Simulation summary

Q: What does r²SCAN+rVV10 give for Al2VS4 (P-3m1, no. 164)?
A: The bulk modulus B_0 is 43 GPa.

Task: estimate the DFT-r2SCAN result for MnTi2O5 (C2/c).
Answer: frequency of the lowest Γ-point optical mode 127 cm^-1

Q: What does Boltzmann equation in PET-MAD, on a structure that the potential relaxed and DFT didn't give for RbReO4 (rubidium perrhenate) (I41/a, no. 88) (temperature: 300)?
A: The average phonon broadening relative to mode frequency at 300 K from the BTE with a machine-learning force field is 14.59 %.

Task: estimate the r²SCAN+rVV10 result for ordered Mg0.75Cd0.25Sb2 (P1, no. 1).
Answer: phononic thermal conductivity κ_ph parallel to the crystallographic a axis at 300 K from the BTE at the r2SCAN level 2.61 W m-1 K-1, BTE-calculated b-direction phonon thermal conductivity κ_ph at 300 K in r2SCAN 2.92 W m-1 K-1, c-axis lattice thermal conductivity at 300 K from the Boltzmann transport equation with r2SCAN 3.43 W m-1 K-1, thermal-conductivity-weighted median phonon mean free path at 300 K from r2SCAN BTE calculations 133.0 nm, isotope-pure κ_ph at T = 300 K, averaged over directions (BTE, r2SCAN) 3.00 W m-1 K-1 and four-phonon scattering fraction for heat-carrying modes at 300 K from the Boltzmann transport equation with r2SCAN 14.7 %

Q: What does DFT-PBEsol give for ScCoB2 (Cmcm, no. 63)?
A: The crystal density is 5.29 g/cm³, the energy relative to competing phases is 47 meV per atom and the Fermi-level density of states is 0.59 per eV per atom.

Q: What does DFT-r2SCAN give for HfCu (Cm, no. 8)?
A: The calculated band-gap energy is 0.00 eV.

Task: estimate the r²SCAN+DMFT at 600 K with no U on the anions, paramagnetic, at long wavelengths result for Ni13VO16 (P4/mmm, no. 123) (double counting: following, bands: r2scan, kelvin: 600, wavelength: 633).
Answer: DMFT refractive index n in the long-wavelength limit 2.54

Q: What does r²SCAN+D4 give for the W2Si3As3SeS3 (0001) surface (R3, no. 146)?
A: The surface energy σ is 0.12 J m-2.